Crystal; Symmetry; Case; Functional; Remark; Result; expt.
spinel cobalt ferrite; Fd-3m, no. 227; -; DFT-r2SCAN; -; net moment 0.97 μB/atom; saturation moment per atom 0.529 μB (spinel)
Cl1 Cs1 I4 La2; I4/mcm, no. 140; -; HSE06+D3; -; net moment 0.00 μB/atom; -
Be1 Gd1 Ir4; Cmmm, no. 65; -; DFT-r2SCAN; -; energy of formation -0.57 eV/atom; -
F6 Hg3 S2 V1; C2/m, no. 12; -; r²SCAN+rVV10; -; energy of formation -1.86 eV/atom; -
Ag11 Al6 Ca2; R-3m, no. 166; -; DFT-r2SCAN; -; "density 6.77 g/cm³; cohesive energy 3.20 eV/atom; states at Fermi level 0.27 per eV per atom"; -
alpha-Al2O3; R-3c; -; DFT-HSE06; -; net moment 0.00 μB/atom; -
Fe2CrO3F3; R-3; -; r²SCAN+U; -; theoretical band gap 2.18 eV; -
hexasodium disilicate; P-1, no. 2; -; DFT-r2SCAN; -; "density 2.73 g/cm³; energy above competing phases 7 meV/atom; cohesive energy 4.76 eV/atom"; -
calcite-type indium(III) borate; R-3c, no. 167; -; r²SCANh; -; net moment 0.00 μB/atom; -
Be2 Cr1 F6; I4/m, no. 87; -; r²SCAN+U; -; "density 2.35 g/cm³; energy above competing phases 67 meV/atom"; -
As2 Ba1 K2 Rb2; Pnma, no. 62; -; r²SCAN+rVV10; -; net moment 0.00 μB/atom; -
defect chalcopyrite zinc gallium sulfide; -; -; HSEsol; -; volume 20.4 Å³/atom; -
cubic trilithium antimonide; -; -; HSEsol; -; theoretical band gap 1.21 eV; band gap 1.25 eV (β)
C1 Mo3 P1; Cmcm, no. 63; -; DFT-r2SCAN; -; energy of formation -0.25 eV/atom; -
Ca2 Ir2 Li1; C2/c, no. 15; -; DFT-r2SCAN; -; volume 20.4 Å³/atom; -
Br12 Mn5; P1, no. 1; -; r²SCAN+U+rVV10; -; energy of formation -1.05 eV/atom; -
H2IBrO2; P-1; -; r²SCAN+D4; -; energy of formation -0.31 eV/atom; -
Na1 P3 Rh6 Si1; P-6m2, no. 187; -; DFT-r2SCAN; -; net moment 0.00 μB/atom; -
Ni1 O3 Tc1; R3c, no. 161; -; DFT-r2SCAN; -; theoretical band gap 1.43 eV; -
Li1 Mn2 O6 P1; P-1, no. 2; -; r²SCAN+U; -; theoretical band gap 1.89 eV; -
Li6SbAs; I41/amd; -; DFT-r2SCAN; -; energy of formation -0.76 eV/atom; -
BaSmFe2O5; P4/mmm; -; DFT-HSE06; 4f moments left out; "largest atomic moment 3.75 μB; magnetisation 0.00 T"; -
KBe2H5; P6mm; compare: mixture; BEEF-vdW against the same mixture; -; energy in BEEF-vdW above the mixture of its competing phases -3 meV per atom; -
Mo1 O6 Sr3; P2_1/c, no. 14; -; DFT-PBEsol; -; theoretical band gap 2.35 eV; -